LaMn4Al8 (#139), (110) facet, terminated by LaMn2 over 2 Al by r2SCAN → work function 3.30 eV
YPd2Ga3 (#191), (10-11) facet, terminated by a half layer of Ga over Pd by r2SCAN → work function 4.39 eV
LaCo6Si4 (#187), (0001) facet, terminated by Co3Si3 over LaCo3Si by r2SCAN → work function 4.65 eV
YCo5 (P6/mmm), (10-11) surface, ending in half a plane of Co over YCo2 by r2SCAN → work function 3.77 eV
MgZr2Ag (#99), (100) facet, terminated by ZrAg over MgZr by r2SCAN → work function 3.51 eV
Fe3CoAl4 (#123), (001) facet, terminated by Fe over Al, Fe, Al and Co by r2SCAN → work function 4.30 eV
Sr3YMg4 (P4/mmm), (001) surface, ending in Mg over Sr, Mg and Y by r2SCAN → work function 3.34 eV
W2Rh3Zn (#123), (100) facet, terminated by W2Zn over 3 Rh by r2SCAN → work function 4.15 eV
LaRu3Si2 (#191), (0001) facet, terminated by LaSi2 over 3 Ru by r2SCAN → work function 3.75 eV
Zr5C3N2 (#166), (10-11) facet, terminated by N over Zr, C, C, Zr and Zr by r2SCAN → work function 4.79 eV
BaSrMg2 (#225), (100) facet, terminated by BaSr over 2 Mg by r2SCAN → work function 2.55 eV
La6Co13Sn (I4/mcm), (103) surface, ending in La over Co, 2 Co, La, LaCo, Sn, LaCo, La and 3 Co by r2SCAN → work function 2.93 eV